[r²SCAN] amorphous InGaZnO4 (cooled at 270 K/ps), O atom (bonded to 2 In and 1 Ga; 3.72 Å from the defect) at an O vacancy holding one H (charge +1; as H on metal; the missing O was bonded to 1 In, 1 Ga and 1 Zn; nearest metals Ga at 2.0 Å, In at 2.1 Å, Zn at 2.7 Å, In at 3.1 Å and Ga at 3.4 Å) (remark: not checked against measurements; a learned potential made the glass; without the cell's charged background, about 0.2 eV higher per unit of positive charge; with the core hole its sign may differ): initial-state ΔBE(O 1s) vs. the O mean in the defect-free film = -0.10 eV, initial-state O 1s core-level shift (CLS) from the same atom's binding energy in the pristine structure = 0.09 eV